| formula | space group | functional | max. atomic spin moment ms [Bohr magnetons] |
|---|---|---|---|
| cubic AuMoFr2I6 | Fm-3m, #225 | mBJ | 2.571 |